DFT results

At the r2SCAN+rVV10 level, a C$_{6}$MoTa$_{4}$V(110) slab [C2/m] (8.8 Å film) (remark: doubtful: it includes the strain energy of another functional's geometry) shows a surface formation energy of 2.73 J/m².
According to PBEsol, a CrCuS$_{2}$(11-20) slab [R3m] (6.9 Å film) has a surface formation energy of 0.76 J/m².
At the PET-OMat-S+D3(BJ) (machine-learned potential) level, a Ga$_{2}$SSe$_{2}$(010) slab [Cm] (9.4 Å film) shows a surface formation energy of 0.53 J/m².
According to BLYP, the (110) surface of La2O [P4/mmm] (7.7 Å film) (remark: doubtful: it includes the strain energy of another functional's geometry) has a surface formation energy of 0.55 J/m².
According to r2SCAN, a CaCu$_{2}$Si(11-20) slab [R-3m] (4.1 Å film) has a surface formation energy of 1.17 J/m².
At the SOGGA level, a SScSe(100) slab [P-1] (14.9 Å film) (remark: doubtful: it includes the strain energy of another functional's geometry) shows a surface formation energy of 0.70 J/m².
At the HSE03 level, an In$_{5}$Rh$_{2}$Zn(001) slab [P4$_{2}$/m] (10.7 Å film) (remark: doubtful: it includes the strain energy of another functional's geometry) shows a surface formation energy of 1.26 J/m².
According to r2SCAN, a CoNi$_{2}$Pd(100) slab [I-4m2] (3.6 Å film) (remark: doubtful: it includes the strain energy of another functional's geometry) has a surface formation energy of 2.04 J/m².